Calculated properties

1. CuBe in Pm-3m, in shear on (110) along [1-11], other stresses relaxed: r2SCAN (remark: not checked against measurements; the structure may change to another form before the highest stress) engineering shear strain γm corresponding to the stress maximum 26.2 %
2. clean Ir(111) single-crystal surface, ordered monolayer of the thiol C11H24S (R-SH → RS* + ½ H2, R = undecyl): BEEF-vdW on rev-vdW-DF2 geometries (remark: this kind of calculation missed its lab check) grafting density giving the lowest per-molecule energy (of 3.93, 4.49 and 5.24) 3.93 molecules/nm²